Simulation summary

A neutral missing Nb atom in cubic niobium carbide (F-43m) (32-atom cell, Nb-rich growth conditions) was studied in DFT (PBE), where its defect formation energy equals 4.34 eV.